{"formula": "InB2P2Sb", "sg": "P3m1, no. 156", "xc": "PBEsol", "formation enthalpy [eV per atom]": 0.23}
{"formula": "InGa2N2Sb", "sg": "Cm, no. 8", "xc": "SG4", "formation enthalpy [eV per atom]": 0.02}
{"formula": "Zr8Co3Ni", "sg": "P422", "xc": "LAK", "remark": "doubtful: it includes the strain energy of another functional's geometry", "formation enthalpy [eV per atom]": -0.06}
{"formula": "BaMn2PbGe", "sg": "Cmcm, no. 63", "xc": "PBEsol", "remark": "not the ground state", "formation enthalpy [eV per atom]": -0.04}
{"formula": "KLaSnF6", "sg": "P3", "xc": "r2SCAN", "formation enthalpy [eV per atom]": -3.46}
{"formula": "Ca3NP", "sg": "P63/mmc, no. 194", "xc": "LDA", "formation enthalpy [eV per atom]": -1.11}
{"formula": "PdCu2Al", "sg": "P4/mmm, no. 123", "xc": "PBEsol", "formation enthalpy [eV per atom]": -0.42}
{"formula": "SrCr2Sb2", "sg": "P-3m1, no. 164", "xc": "HSE06", "formation enthalpy [eV per atom]": -0.50}
{"formula": "Zr2TaCN", "sg": "C2, no. 5", "xc": "HSE06", "formation enthalpy [eV per atom]": -1.09}
{"formula": "Cd2SrWO6", "sg": "C2/m", "xc": "AM05", "formation enthalpy [eV per atom]": -1.81}
{"formula": "RbRhTe2", "sg": "R-3m, no. 166", "xc": "PET-OMat-S (machine-learned potential)", "formation enthalpy [eV per atom]": -0.60}
{"formula": "PdCuSb2", "sg": "P-3m1", "xc": "PBEsol", "formation enthalpy [eV per atom]": -0.25}
{"formula": "Sc2S2Se", "sg": "Immm", "xc": "optB88-vdW", "formation enthalpy [eV per atom]": -2.03}
{"formula": "RhPt2Zn4", "sg": "I4/mmm, no. 139", "xc": "HSE06", "remark": "doubtful: it includes the strain energy of another functional's geometry", "formation enthalpy [eV per atom]": -0.59}
{"formula": "Sc6TaNbO2", "sg": "Fm-3m", "xc": "PBEsol", "formation enthalpy [eV per atom]": -1.11}
{"formula": "LuCuO2", "sg": "P63/mmc, no. 194", "xc": "HSE06", "formation enthalpy [eV per atom]": -2.50}
{"formula": "TaSe2H", "sg": "R3m, no. 160", "xc": "MS-PBEl", "remark": "doubtful: it includes the strain energy of another functional's geometry", "formation enthalpy [eV per atom]": -0.68}
{"formula": "VFeP", "sg": "P63/mmc, no. 194", "xc": "OFR2", "formation enthalpy [eV per atom]": -0.45}
{"formula": "AlPd3", "sg": "Pm-3m, no. 221", "xc": "r2SCAN", "formation enthalpy [eV per atom]": -0.61}
{"formula": "aluminium telluride", "sg": "I41md, no. 109", "measured": "Al2Te3 (phase not stated): formation enthalpy -78 kcal/mol, or -0.676 eV/atom (298 K, combustion microbomb calorimetry)", "xc": "r2SCAN", "formation enthalpy [eV per atom]": -0.55}
{"formula": "In2Ga2AlP5", "sg": "I-4m2, no. 119", "xc": "PET-OMAD-S (machine-learned potential)", "formation enthalpy [eV per atom]": -0.34}
{"formula": "TaNiB", "sg": "Cmcm", "xc": "PET-OMat-S (machine-learned potential)", "formation enthalpy [eV per atom]": -0.59}
{"formula": "SrBaCu2As2", "sg": "P-3m1", "xc": "HSE06", "formation enthalpy [eV per atom]": -0.93}
{"formula": "Ti3WCu2", "sg": "P4/mmm, no. 123", "xc": "r2SCAN", "formation enthalpy [eV per atom]": -0.04}